Compound  Symmetry  Functional  Remark  Net moment [μB per atom]
ZnGa3  No. 221  r²SCAN  -  0.00
Th2In  No. 140  r²SCAN+rVV10  -  0.00
Li2OsO4  P-1  r²SCAN+rVV10  -  0.00
xenotime-type dysprosium arsenate  -  r²SCAN  4f moments left out  0.00
Zn2HfO4  No. 91  r²SCAN  -  0.00
As2Te2Se  No. 166  HSE06+D3  -  0.00
Mg15PbSn16As16P16  C2  HSEsol  -  0.00
Ni47Cu16In  I4/mmm  r²SCAN  the magnetic order is undecided  0.40